According to DFT-r2SCAN, RhCo in Pm-3m, cubic has a net spin moment of 1.63 μB per atom. According to DFT-HSE06, Nb4W2CoCu in R-3m, rhombohedral has a net spin moment of 0.19 μB per atom. At the DFT-PBEsol level, MnFe2Pt2Ni5 in P4mm, tetragonal (-3.6% [001] uniaxial strain, lateral dimensions fixed) shows a net spin moment of 1.15 μB per atom. At the DFT (LDA) level, Ti4MnAg3 in P4/mmm, tetragonal shows a net spin moment of 0.00 μB per atom. According to optB88-vdW, UPt4Sn in F-43m, cubic has a net spin moment of 0.36 μB per atom. At the DFT (LDA) level, Fe2CoPd3 in P2/m, monoclinic shows a net spin moment of 1.43 μB per atom. According to DFT-HSE06, MnNi5 in P-62m, hexagonal ((0001) biaxial strain, ε = -1.5%) has a net spin moment of 1.31 μB per atom. At the BEEF-vdW level, Sc2ZrTiCo4 in P4/mmm, tetragonal ((100) biaxial strain, ε = +3.6%) shows a net spin moment of 0.27 μB per atom. At the DFT-r2SCAN level, TaMoCo4Al2 in P4/mmm, tetragonal (+1.5% biaxial (001) strain at constant perpendicular cell length) shows a net spin moment of 0.62 μB per atom. At the DFT-r2SCAN level, CsCl-type MnPd ((001) biaxial strain, ε = -1.2%) (remark: not the ground state) shows a net spin moment of 2.31 μB per atom. At the DFT-HSE06 level, Fe9Al8In4 in P1, triclinic ((100) biaxial strain, ε = +0.75%) shows a net spin moment of 0.98 μB per atom. According to optB86b-vdW, Mo2Co5Rh in Amm2 (+3% biaxial strain in the (010) plane) has a net spin moment of 0.24 μB per atom. According to DFT-HSE06, FeCo3Ni3 in P63/m, hexagonal has a net spin moment of 1.48 μB per atom. According to AM05, Fe7Sn in I4/mmm, tetragonal has a net spin moment of 1.92 μB per atom. At the DFT-PBEsol level, VCo2Pb in Fm-3m shows a net spin moment of 0.74 μB per atom. According to r²SCAN+rVV10, MnGeTe3 in R-3, rhombohedral (magnetic moments reversed on every other (10-10) plane) has a net spin moment of 0.00 μB per atom. At the DFT-PBEsol level, Ag2V2TiSe6 in P-31m, trigonal shows a net spin moment of 0.34 μB per atom. At the DFT-r2SCAN level, TiIrCo4 in F-43m, cubic (uniaxial strain ∥ [001]: +2.4%) (remark: doubtful) shows a net spin moment of 1.16 μB per atom. According to DFT-r2SCAN, Ti7In4 in R-3m, rhombohedral (uniaxial strain ∥ [0001]: +1%) (remark: doubtful) has a net spin moment of 0.64 μB per atom. According to DFT-PBEsol, MnTaMoIr in F-43m has a net spin moment of 0.73 μB per atom. At the r²SCAN-L level, Co3Ni in P-6m2, hexagonal ((0001) biaxial strain, ε = +1%) shows a net spin moment of 1.43 μB per atom. According to LDA (VWN), FePt in R-3m, rhombohedral has a net spin moment of 1.53 μB per atom. In experiments on FePt (L1_0, P4/mmm), the saturation moment per atom is 1.7 μB (approximate value, magnetometry). According to DFT-r2SCAN, RuTiTaO6 in P42nm, tetragonal ((001) biaxial strain, ε = -1.5%) has a net spin moment of 0.11 μB per atom. According to HLE16, LiLa2RuO6 in C2/m has a net spin moment of 0.30 μB per atom. According to PBEsol+SOC, KU2Se6 in Immm has a net spin moment of 0.30 μB per atom. At the r²SCAN-L level, Ir2Co7Ni in P3m1, trigonal shows a net spin moment of 1.33 μB per atom. According to DFT-PBEsol, MgY2Ni9 in R3m, rhombohedral ((10-10) biaxial strain, ε = -0.75%) has a net spin moment of 0.13 μB per atom. According to AM05, ScMnNi4 in F-43m has a net spin moment of 0.88 μB per atom. According to LDA+U, PdNiF6 in R-3, rhombohedral (up-up-down-down spin configuration) has a net spin moment of 0.00 μB per atom. Experimentally, PdNiF6 (LiSbF6 type, R-3) has a saturation moment per atom of 0.177 μB (4.2 K, magnetization vs 1/H). At the PBEsol+SOC level, RuIrCo in P3m1 shows a net spin moment of 0.50 μB per atom. At the DFT-r2SCAN level, MnAuNiAl in Pmmm, orthorhombic (remark: not the ground state; doubtful: it relaxed to a cell whose proportions differ from the given one's by over 8%) shows a net spin moment of 1.13 μB per atom. According to DFT-HSE06, FeCo3Si2 in C2/m (remark: doubtful) has a net spin moment of 1.17 μB per atom.